- Si0.5Ge0.5(100)-(2×1), with one H on each dimer atom, after replacing 1.6 H per nm² by Br, 1.23 nm² cell: r2SCAN+rVV10 (remark: from a provisional projection; one random arrangement of the alloy) average ICOHP per intact back bond to Ge or Si prior to modification, for surface Si subsequently coordinated by 1 added Br -5.31 eV, average ICOHP of intact back bonds to Ge and Si after modification, for surface Si bonded to 1 added Br -5.29 eV